Simulation summary

1. bond-breaking step that turns adsorbed CH3C into adsorbed CH2C plus hydrogen adatom on N/Ti-terminated TiN(100): harmonic transition-state theory on RPBE//rev-vdW-DF2 (remark: the saddle has no imaginary mode on a rigid slab) log10 of the forward rate constant in s⁻¹ (200 °C) 1.9, log10 of the forward rate constant in s⁻¹ (300 °C) 3.6, log10 of the forward rate constant in s⁻¹ (400 °C) 4.9, log10 of the backward rate constant in s⁻¹ (300 °C, per site at unit coverages) 8.4
2. neutral Ar atom interacting with a neutral Hf atom in vacuum, b = 0 trajectory on the lowest electronic state found, as a function of relative translational energy: scalar-relativistic r²SCAN (remark: not checked against measurements; lacks spin-orbit coupling, which matters here) distance of closest approach (at 1 eV) 2.331 Å, distance of closest approach (at 3 eV) 2.007 Å, distance of closest approach (at 10 eV) 1.687 Å, distance of closest approach (at 30 eV) 1.392 Å, distance of closest approach (at 100 eV) 1.083 Å
3. β-Si3N4 [P63/m], interstitial C, charge -2, on the N site with 3 Si at 1.73 to 1.74 Å: r²SCAN Bader charge of N (one atom 3.5 Å from the defect's centre) -2.32 e, Bader charge of N (one atom 4.3 Å from the defect's centre) -2.28 e
4. gaseous N2F4, name: tetrafluorohydrazine: ωB97M-V//ωB97X-D3(BJ) (remark: not checked against measurements; spin-contaminated) anion vertical detachment energy (the anion is in loosely held pieces) 5.03 eV
5. Si vacancy (V_Si) near the interface of a coherent Si0.75Ge0.25 film on Si(001), 0.7 Å from interface 1 into the Si, bonded to 4 Si atoms: HSE06 (remark: one site in one model; this method missed its lab check) isotropic Si-29 hyperfine coupling of the atom with the most spin (charge state -1) -365.5 MHz
6. the gas-phase dissociative ionization e⁻ + RhCp(C4H6) → RhCp + 1,3-C4H6⁺ + 2 e⁻, ligand: butadiene: r²SCAN-D4//ωB97X-D3(BJ) (remark: not checked against measurements) thermochemical threshold energy at 0 K 12.14 eV
7. SiCl* + H* → HCl* + Si* step on the Si-terminated (111) facet of NiSi2: harmonic transition-state theory on RPBE//rev-vdW-DF2 log10 of the forward rate constant in s⁻¹ (200 °C, per site at unit coverages) 0.3, log10 of the forward rate constant in s⁻¹ (300 °C, per site at unit coverages) 2.5, log10 of the forward rate constant in s⁻¹ (400 °C, per site at unit coverages) 4.1, log10 of the backward rate constant in s⁻¹ (300 °C, per site at unit coverages) 7.3
8. CH2C* ⟶ CHC* + H* at the Si-terminated (011) facet of IrSi (lattice constants b < a < c): harmonic transition-state theory on rev-vdW-DF2 (remark: this method missed its lab check on barriers) log10 of the forward rate constant in s⁻¹ (200 °C) 2.3, log10 of the forward rate constant in s⁻¹ (300 °C) 4.2, log10 of the forward rate constant in s⁻¹ (400 °C) 5.5, log10 of the backward rate constant in s⁻¹ (300 °C, per site at unit coverages) 6.3
9. a-SiO2 with a free-OH surface coverage of 1.4 groups/nm², etch step (*O)3Si(OH) + HCl(g) → (*O)3SiCl + H2O(g) (HCl replacing OH), at the Si atom initially coordinated to four O atoms at 1.62, 1.63, 1.65 and 1.66 Å, breaking the 1.62 Å bond, 1.45 nm² supercell: transition-state theory on HSE06-D3(BJ)//r²SCAN+rVV10 with a CCSD(T) cluster correction (remark: r2SCAN+rVV10 missed its lab check on barriers; one patch of a glass that a learned potential made; one site of one small amorphous model; the surface is metastable, as it has a lower form) log10 of the rate of crossing the barrier in s⁻¹ (from the gas at 1 Torr, per free site, 25 °C) -14.6, log10 of the rate of crossing the barrier in s⁻¹ (from the gas at 1 Torr, per free site, 250 °C) -7.3, log10 of the rate of crossing the barrier in s⁻¹ (from the gas at 1 Torr, per free site, 600 °C) -3.4, log10 of the rate constant of crossing the barrier in s⁻¹ (from the adsorbed state, 25 °C) -10.6, log10 of the rate constant of crossing the barrier in s⁻¹ (from the adsorbed state, 250 °C) -1.1, log10 of the rate constant of crossing the barrier in s⁻¹ (from the adsorbed state, 600 °C) 3.9
10. the aqueous cleavage of the Si-C bond of Si(OH)3-CH2CH2SiH3 (a cluster model of SiC or SiCO) by F⁻, 3 further explicit waters, etchant at 1 mol/L, associative path: PBE0-D3(BJ)/SMD//B3LYP-D4 (remark: this method missed its lab check; the change with temperature is unreliable) log10 of the Eyring rate per bond in s⁻¹ (80 °C, 1 mol/L of etchant) -12.9
11. gaseous InMe2(OH)⁻, doublet, anion of: hydroxodimethylindium: ωB97X-D3(BJ) shortest In-C distance (center to ligand) 2.214 Å, longest In-C distance (center to ligand) 2.229 Å, In-O distance 2.101 Å, C-In-C angle 113 degrees, smallest C-In-O angle 103 degrees, largest C-In-O angle 106 degrees
12. tetragonal (P42/nmc) ZrO2 with Y on 3.12% of the cation sites and Ta on 3.12% of the cation sites, stress-free, one quasi-random Zr30YTaO64 cell: r²SCAN (remark: not checked against measurements) shortest edge of the pseudocubic cell 5.095 Å, middle edge of the pseudocubic cell 5.099 Å, longest edge of the pseudocubic cell 5.232 Å
13. wurtzite AlN co-doped with Zn (16.7% of cation sites) and Zr (16.7% of cation sites), (0001) growth plane, 0% biaxial strain, one quasi-random Al32Zn8Zr8N48 simulation cell, free of domain walls: PBEsol (remark: not checked against measurements) elastic constant C11 296 GPa, elastic constant C12 140 GPa, elastic constant C13 122 GPa, elastic constant C33 242 GPa, elastic constant C44 85 GPa
14. polar orthorhombic (Pca21) Hf0.5Zr0.5O2 with La on 6.25% of the cation sites and compensating vacancies on 1.56% of the O sites, (111) film at -1% biaxial strain, one quasi-random Hf15Zr15La2O63 cell, uniform polarization reversal through the tetragonal structure: LDA (remark: the same calculation in r2SCAN+rVV10 missed its lab check; the tetragonal structure is distorted; real films switch at far lower fields) intrinsic coercive field from the path's steepest slope (forward) 9.6 MV/cm, intrinsic coercive field from the path's steepest slope (backward) 6.6 MV/cm
15. the gas-phase dissociative ionization e⁻ + GaH3(SMe2) → GaH2(SMe2) + H⁺ + 2 e⁻: B2GP-PLYP-D3(BJ)//ωB97X-D3(BJ) (remark: not checked against measurements) thermochemical threshold energy at 0 K 17.01 eV
16. gaseous SbI2, name: antimony diiodide: ωB97X-D3(BJ) harmonic wavenumber (mode 1 of 3 in ascending order) 67 cm-1, harmonic wavenumber (mode 2 of 3 in ascending order) 226 cm-1, harmonic wavenumber (mode 3 of 3 in ascending order) 228 cm-1
17. substrate-free 1L 2H-MoS2 containing an intralayer Si interstitial: HSE06 (remark: the same atoms are lower as another defect; such sites, shapes and spins missed their lab check) distance from the Si atom to its nearest neighbour, S (charge -1) 2.13 Å, Bader charge of the Si atom (charge -1) 2.10 e
18. clean (0001) facet of Ru, reaction [C5H6O2]H* + TiCl4 → [C5H6O2]TiCl3* + HCl at a full inhibitor layer of acetylacetone (enol) (bound by Hacac → C5H7O2* + ½ H2; 2.5 per nm²), slab cell with a surface area of 1.57 nm²: optB88-vdW//r²SCAN+rVV10 (remark: not checked against measurements) reaction energy (from the separated reactants to the separated products) -0.02 eV
19. zinc-blende AlAs, As antisite on the Al site (AsAl), charge 0, atom: As with 4 As at 2.59 to 2.61 Å, part of the defect: HSE06 ΔSCF on r²SCAN geometries (remark: such values missed their lab check) core-level As 3d binding-energy shift (relative to the perfect crystal) 1.11 eV
20. In-Ga-Zn oxide (amorphous, 2:1:3 metal atomic ratio), O atom (bonded to 1 Ga and 2 Zn at 1.84 to 2.09 Å), pristine, quenched model 2: r²SCAN (remark: such values missed their lab check; a learned potential made the glass) quadrupole coupling C_Q of ¹⁷O -3.46 MHz, field-gradient asymmetry η 0.47
21. hydroxylated (001) face of monoclinic-phase HfO2 bearing 7.6 bridging OH groups per square nanometer, C atom (in C8H25HfN4; bonded to 3 H and N; C-N 1.45 Å; one of 6 alike) of reacted Hf(NMe2)4 (turned into C8H25HfN4 (with H from the slab, on Hf and O)), surface concentration Γ = 0.95 nm⁻²: HSE06 ΔSCF on r²SCAN+rVV10 geometries (remark: not checked against measurements; other products may be lower) core-level C 1s binding-energy shift (relative to C bonded to 3 H and N in gaseous Hf(NMe2)4) 0.08 eV
22. amorphous InGaZnO4 (cooled at 3 K/ps), In atom (bonded to 6 O; to 5 O without the defect; 3.75 Å from the defect) at an O vacancy (charge +2; the missing O was bonded to 1 In, 1 Ga and 1 Zn; nearest metals Ga at 2.2 Å, In at 2.3 Å, Zn at 2.3 Å, Zn at 2.7 Å and Zn at 3.2 Å): LAK on r²SCAN geometries (remark: such values missed their lab check, which had only other elements; a learned potential made the glass) quadrupole coupling C_Q of ¹¹⁵In 277 MHz
23. carbon at the coincidence-lattice interface of ruthenium (0001) with the nitrogen-terminated (111) face of TiN, solute coverage 1 atom per 1.01 nm², 16:13 coincidence cell, 13.9° rotation, TiN strained 0.3% and 0.3%: PBEsol (remark: the same calculation in r2SCAN missed its lab check; an idealized interface, with no sites tried inside the TiN) Rice-Wang change in the work of separation per solute atom (negative if embrittling) (solute on the Ru fracture surface) -1.17 eV
24. CN adsorbed on the hydroxylated α-Al2O3 (0001) surface (15.3 bridging OH nm⁻²), associative (non-dissociative) adsorption at 0.73 nm⁻²: r²SCAN+rVV10 shortest bond from adsorbate C to surface O 1.92 Å, shortest hydrogen bond (O-H···N, from the surface's H to the acceptor) 2.10 Å, largest change in C-N bond length on adsorption 0.010 Å